DFT results

rev-vdW-DF2 gives the band of the C-H stretch of CH3 bonded to N (mixed with the antisymmetric C-H stretch of CH3 bonded to N; the higher in wavenumber of 2 such; one mode per cell) at the reacting site after the step La-O-H* + Hf(NMe2)4 → La-O-Hf(NMe2)3* + HNMe2 (earlier: LaCp3 binds at O-H and loses Cp as CpH, then H2O replaces the grafted group's Cp with OH, releasing CpH (twice)) on hydroxylated (101) face of α-cristobalite SiO2 with 4.9 OH nm⁻² present as single silanols (in-plane cell area of 1.6 nm²) (remark: not checked against measurements; other bonds also changed, which the equation doesn't show; the product may have lower forms) a per-cell infrared absorption intensity for light polarized normal to the surface of 56 km/mol.